DFT results

[PBEsol+D3(BJ)] monoclinic Bi7SbS12 (#6) (remark: doubtful: it includes the strain energy of another functional's geometry): Sb2S3–Bi2S3 mixing energy (Pnma endmembers as reference) = 0.244 meV per atom